Computed values

When Y2TiIr3 (space group P4/mmm) is calculated with LDA, the formation enthalpy is -0.81 eV/atom. We ran PET-OMat-S (machine-learned potential) on Ni2AuIn2 (space group P3m1) and found that its G_VRH is 32.65 GPa, its VRH Young's modulus is 88.74 GPa, its elastic constant C11 is 146.2 GPa, its elastic constant C12 is 97.26 GPa, its elastic constant C13 is 64.73 GPa and its elastic constant C33 is 200.1 GPa.